Gd-doped layered hexagonal GaN (8.33% of cation sites, layers held flat), epitaxially strained to the (0001) plane of the wurtzite phase at -2% biaxial strain, single Ga44Gd4N48 SQS by LDA (remark: not checked against measurements) => energy relative to the wurtzite film 593.1 meV per formula unit
a-In–Ga–Zn–O with cation ratio In:Ga:Zn = 1:4:1, O atom (bonded to 3 Ga; 2.59 Å from the defect) at interstitial H (charge -1; as H on metal; nearest metals Ga at 1.5 Å, Zn at 1.7 Å, Ga at 2.9 Å, Ga at 3.3 Å and Ga at 3.4 Å) by LAK on r2SCAN geometries (remark: such values missed their lab check; a learned potential made the glass; usually not the lowest form at this charge) => quadrupole coupling C_Q of ¹⁷O 4.78 MHz